Simulation summary

crystal, case, theory, remark, lattice parameter in the armchair direction [Å], lattice parameter (zigzag) [Å], out-of-plane distance Δz between the two surface atomic planes [Å], polar displacement of the metal atoms along the armchair direction [Å], 2D electric polarization in the plane of the sheet [pC/m], electric potential of the vacuum above relative to the vacuum below [V]
"2D Ge2SSe (SnS prototype), top Ge+S, bottom Ge+Se", optimized from a polar starting geometry, r²SCAN+rVV10, not checked against measurements; another form is lower than the polar one, 4.640, 3.647, 2.60, 0.647, 524, -0.005